{"formula": "cubic boron phosphide (110) covered by hexagonal lithium arsenide (10-10)", "xc": "r2SCAN+rVV10 with HSE06 band edges", "valence band lineup (Li3As measured from BP) [eV]": 0.252, "conduction band lineup (Li3As measured from BP) [eV]": -0.616}
{"formula": "film of cubic lead sulfide (111) on cubic gallium arsenide (111)A, coincidence cell 4", "xc": "r2SCAN+rVV10", "work of separation [J/m²]": 0.558, "shortest distance across the interface [Å]": 2.37, "interface dipole barrier [eV]": -0.894}